| crystal | space group | system | functional | result |
|---|---|---|---|---|
| Ga2NbSn3N2 | P3m1, trigonal | - | DFT (PBEsol) | density of states within about 0.2 eV of the Fermi energy 0.401 states/eV per atom |
| MoMn3 | Immm, orthorhombic | (001) in-plane biaxial strain of -2.4%, no out-of-plane cell relaxation | TM | net magnetic moment μ 0.82 μ_B/atom |